According to PET-MAD, on structures that it relaxed and DFT didn't, the (110) surface of CsCl-type RuSi (Pm-3m) (remark: on (110), next to Ru) has a dissociation barrier of adsorbed H2 (MLIP, on MLIP-relaxed structures) of 0.10 eV, a MLIP transition-state energy for H2 dissociation on MLIP-relaxed structures of -0.37 eV and a machine-learned force field (MLFF) energy of side-by-side H2 dissociation products at MLFF-optimized geometries of -0.37 eV.